First-principles data

AlGa2Zr6, (10-10) slab, around 13 Å in thickness, indices relative to the ordered structure's axes, outermost Ga exchanged for Si
functional: WC
average DOS within approximately ±0.2 eV of the Fermi level: 1.237 states/eV per atom